Computed values

Ag2 Ge1 Mg1 S1 Se3 [Cm]; r²SCAN; harmonic average of the effective mass of holes over crystal directions 0.345 m₀
K1 P2 Rb1 Zn2 [P3̄m1]; PBEsol; harmonic average of the effective mass of holes over crystal directions 0.185 m₀; Hill shear modulus 28.32 GPa; E_Hill 68.84 GPa; C11 117.6 GPa; C12 32.95 GPa
Al2 O5 Zr1 [Cmcm]; HLE16; harmonic average of the effective mass of holes over crystal directions 1.445 m₀
Hf1 Mg2 O8 Sn1 Zn2 [C2/m]; HSE12 (remark: doubtful); harmonic average of the effective mass of holes over crystal directions 1.203 m₀
Cl5 Rb2 S1 Ta1 [I4mm]; r²SCAN (remark: doubtful); harmonic average of the effective mass of holes over crystal directions 1.712 m₀
CsAg2TlCl4 [P2/m]; AK13 (remark: doubtful); harmonic average of the effective mass of holes over crystal directions 2.197 m₀
Al5 As1 Bi2 P2 [I4̄m2]; revTPSS; harmonic average of the effective mass of holes over crystal directions 0.361 m₀
Hf1 S7 Se1 Sn3 [P3m1]; r2SCAN+rVV10; harmonic average of the effective mass of holes over crystal directions 0.549 m₀
Cd2Zn4S3Se3 [P3m1]; mTASK; harmonic average of the effective mass of holes over crystal directions 0.536 m₀
KN3 [P4/mmm]; r²SCAN; harmonic average of the effective mass of holes over crystal directions 2.002 m₀
Li2 Na1 Nb3 O6 [Cm]; r2SCAN+D3(BJ)-ATM; harmonic average of the effective mass of holes over crystal directions 0.716 m₀
Ca1 I6 Th1 [C2/m]; HSE06+D3(BJ); harmonic average of the effective mass of holes over crystal directions 1.128 m₀; Hill shear modulus 9.74 GPa; E_Hill 24.61 GPa; polycrystalline Poisson's ratio ν (Hill average) 0.263
Ba1 O3 S1 Sr5 Te2 [Cm]; GAM; harmonic average of the effective mass of holes over crystal directions 0.459 m₀
As1 K1 Li1 Rb1 [P2₁/m]; rev-vdW-DF2 (remark: doubtful); harmonic average of the effective mass of holes over crystal directions 3.753 m₀
B2 Cd1 O6 Ti1 [R3̄]; r²SCAN; harmonic average of the effective mass of holes over crystal directions 1.121 m₀
Ag3 Al4 In2 Li3 Se12 [I4̄]; LDA (remark: doubtful); harmonic average of the effective mass of holes over crystal directions 0.504 m₀